Simulation summary

crystal, space group, theory, remark, result
face-centered cubic Pb, -, RPBE, doubtful, D(E) averaged from about 0.4 eV below to about 0.4 eV above E_F 0.553 states/eV per atom
face-centered cubic Au, -, DFT (PBE), -, D(E) averaged from about 0.4 eV below to about 0.4 eV above E_F 0.312 states/eV per atom
La4PSe3, "Pm-3m, #221", DFT (PBEsol), -, D(E) averaged from about 0.4 eV below to about 0.4 eV above E_F 0.486 states/eV per atom; G_VRH 41.17 GPa; Young's modulus (Voigt–Reuss–Hill average) 105.3 GPa; Γ-point frequency of the computational cell's topmost phonon branch 220.8 1/cm; Poisson's ratio (Voigt–Reuss–Hill average) 0.279; longitudinal sound velocity v_l (polycrystalline) 4.612 km/s
Rh2AlZn, "P4/mmm, #123", DFT-LDA, -, D(E) averaged from about 0.4 eV below to about 0.4 eV above E_F 0.319 states/eV per atom; formation energy referenced to the Pm-3m phases of RhZn and RhAl -49.75 meV/atom